DFT results

crystal  symmetry  system  theory  remark  result
Hf2TiNbGe2  #115  -  DFT-PBEsol  -  density of states within about 0.2 eV of the Fermi level 0.552 states/eV per atom; shear modulus (Hill average) 70.76 GPa; Young's modulus (Hill average) 184.2 GPa; elastic constant C11 198.7 GPa; elastic constant C12 161.5 GPa; elastic constant C13 89.00 GPa
Ti5Ga  Cmmm  +1% uniaxial strain along [001]  DFT-r2SCAN  -  density of states within about 0.2 eV of the Fermi level 1.203 states/eV per atom
MoPt2Al  P4/mmm  -  SCAN  -  density of states within about 0.2 eV of the Fermi level 0.734 states/eV per atom; mean Fermi velocity 4.135 10⁵ m/s
MgScCu2  Fm-3m  +2% biaxial strain in the (111) plane, other dimensions held  DFT-HSE06  -  density of states within about 0.2 eV of the Fermi level 0.588 states/eV per atom; mean Fermi velocity 5.864 10⁵ m/s; energy relative to the unstrained cell 7.535 meV/atom; mean in-plane stress, positive in tension 3.380 GPa
CaFe2Al3  #123  -  DFT (LDA)  doubtful: it relaxed to a cell whose proportions differ from the given one's by over 8%  density of states within about 0.2 eV of the Fermi level 0.929 states/eV per atom; spin polarisation near the Fermi level -49.40 %; largest spin moment on one atom 0.485 μB
C15 NbCo2  -  (001) biaxial strain, ε_∥ = +3%, ε_⊥ = 0  DFT-r2SCAN  -  density of states within about 0.2 eV of the Fermi level 1.612 states/eV per atom; energy relative to the unstrained cell 37.80 meV/atom; mean in-plane stress, positive in tension 14.93 GPa
CuC2N2Te2  #2  -  TASK  -  density of states within about 0.2 eV of the Fermi level 0.112 states/eV per atom
Ir3PtGe4  #123  -  WC  -  density of states within about 0.2 eV of the Fermi level 0.665 states/eV per atom